Q: What does r2SCAN with semicore states give for an O atom (bonded to 3 In at 2.04 to 2.08 Å) in amorphous InGaZnO4 cooled from the melt at 270 K/ps (non-defective cell, melt-quench realization 2) (remark: such values missed their lab check; a learned potential made the glass)?
A: The quadrupole coupling C_Q of ¹⁷O is 4.53 MHz.